DFT results

According to DFT-r2SCAN, an extra Cu atom in amorphous Y2Si2O7 (charge -1, mean over cells' lowest sites) (remark: this method missed its lab check; a learned potential made the glass) has a nearest-neighbour distance from Cu of 1.93 Å.